First-principles data

* potassium calcium bromide in R3̄, (101̄1) face, 12.5 Å thick film: HSE12 (remark: doubtful: it includes the strain energy of another functional's geometry) surface energy 0.21 J/m²